crystal	case	method	remark	result
bare W(110) slab	reaction C4H9S* + H2O → BuSH + OH* at a full inhibitor layer of butanethiol (bound by BuSH → C4H9S* + ½ H2; 6.1 per nm²), 1.48 nm² cell, gas at 10 Pa	transition-state theory on r2SCAN+rVV10	this method missed its lab check on layers' densities and losses; includes a rearrangement of the surface	Arrhenius activation energy of the reaction from the adsorbed state (250 °C) 0.39 eV; log10 of the prefactor of the reaction from the adsorbed state in s⁻¹ (250 °C) 12.3; log10 of the rate constant of the reaction from the adsorbed state in s⁻¹ (250 °C) 8.5
non-crystalline HfO₂ with 6.7 surface OH groups per square nanometer	reaction HfCl4 → HfCl3* + Cl* at a full inhibitor layer of 1,2,4-triazole (bound by triazole + OH* → C2H2N3* + H2O; 4.2 per nm²), 1.19 nm² cell	HSE06-D3(BJ)//r2SCAN+rVV10	not checked against measurements; one patch of a glass that a learned potential made	transition-state energy (relative to the separated reactants) 0.71 eV; activation barrier (from the adsorbed state) 2.24 eV; shift of the transition-state energy by the inhibitor (inhibited less uninhibited surface, each at its best site) 3.08 eV; reaction energy (from the separated reactants to the adsorbed products) -0.29 eV